r2SCAN meta-GGA predicts that manganese interstitial in amorphous Si3N4 (charge +3, mean over cells' lowest sites) (remark: a learned potential made the glass; charge or spin leaves the guest in some cells; the guest binds to a flaw of the glass in some cells) has a Mn Bader charge of 1.54 e and a total magnetic moment of 4 μ_B. DD-PBE0 on HSE06 geometries predicts that a Ba–vacancy defect pair (Ba_Hf–V_O) in monoclinic hafnium dioxide (P21/c, #14) (charge +1, spin 1/2, on the O site with 3 Hf at a mean 2.08 Å, about C1 symmetry, nucleus: Hf with 7 O at 2.05 to 2.19 Å, 2.07 Å from the atom with the most spin) (remark: this charge is never the stable one; the isotropic part lacks core polarization) has an isotropic hyperfine coupling constant of ¹⁷⁷Hf of -24.9 MHz and a ¹⁷⁷Hf anisotropic hyperfine parameter b (A∥ = a + 2b) of 0.64 MHz. PBE0-D3(BJ) on r²SCAN+rVV10 geometries gives the reaction Hf-O + NH3 → Hf-NH2 + H-O of one molecule with one Hf-O bond in HfAl2O5 in non-crystalline form (at one 3.89 Å bond picked for a low transition state, with the attacked Hf bonded to 6 O, and the leaving O to 1 Al and 2 Hf at angles of 64°, 67° and 134° to the bond) (remark: not checked against measurements; a learned potential made the glass; other bonds change too; the search is unsure in glasses with a metal; counted from a lower form of the glass) a pre-reactive complex energy relative to the separated reactants (free molecule and empty glass) of -0.54 eV. r²SCAN+rVV10 gives a shorted capacitor of polar (Pca21) Hf0.5Zr0.5O2 (001) between RuAl(110) electrodes (8 cation planes thick, ordered alloy, CsCl-type RuAl strained to fit the film, abrupt single-domain model, polarization counted from cubic fluorite, with 1/2 O removed and 1/2 N added for each outermost cation at its top interface, polarized away from the top interface, at the interface that the polarization points toward) (remark: not checked against measurements; the film reconstructed here) a number of contacts per unit area between film O and electrode Al atoms of 5.0 per nm², a minimum d(O–Al) across the interface (film O, electrode Al) of 1.83 Å, a mean interfacial bond length between film O and electrode Al of 1.91 Å, a number of contacts per unit area between film O and electrode Ru atoms of 7.6 per nm², a minimum d(O–Ru) across the interface (film O, electrode Ru) of 2.17 Å and a mean interfacial bond length between film O and electrode Ru of 2.33 Å.